1. fergusonite YNbO4 [C2/c]: DFT (r2SCAN) electronic permittivity by r2SCAN 4.47
2. rubidium niobium oxide (RbNbO3) [R3m]: DFT (r2SCAN) electronic permittivity by r2SCAN 4.68
3. Zn2GeSiSb4 [I-4]: DFT (r2SCAN) electronic permittivity by r2SCAN 16.03
4. cesium thorium oxide (Cs2ThO3) [C2/m]: DFT (r2SCAN) electronic permittivity by r2SCAN 3.60
5. lithium scandium tantalum oxide (Li5Sc2TaO8) [C2]: DFT (r2SCAN) electronic permittivity by r2SCAN 3.88
6. lithium boride (LiB3) [I4/mcm]: DFT (r2SCAN) electronic permittivity by r2SCAN 6.44
7. SrGeO3 [P63/mmc]: DFT (r2SCAN) electronic permittivity by r2SCAN 3.74
8. thorium magnesium carbide (ThMg2C2) [P-3m1]: DFT (r2SCAN) electronic permittivity by r2SCAN 12.87
9. Ca5Si2N6 [C2/m]: DFT (r2SCAN) electronic permittivity by r2SCAN 4.78
10. Na4IBr3 [Pm-3m]: DFT (r2SCAN) electronic permittivity by r2SCAN 2.82
11. gallium phosphide (GaP): DFT (r2SCAN) electronic permittivity by r2SCAN 9.36; vs measured: electronic permittivity 9.04 (300 K)
12. BaCa2GeF2 [P-3m1]: DFT (r2SCAN) electronic permittivity by r2SCAN 6.46
13. Zr-Ir-Bi compound ZrIrBi [F-43m]: DFT (r2SCAN) electronic permittivity by r2SCAN 17.96
14. double perovskite Ba2MgMoO6: DFT (r2SCAN) electronic permittivity by r2SCAN 4.54
15. LiAsSe2 [Cc]: DFT (r2SCAN) electronic permittivity by r2SCAN 11.05
16. Na3PS4 [Pmn21]: DFT (r2SCAN) electronic permittivity by r2SCAN 3.18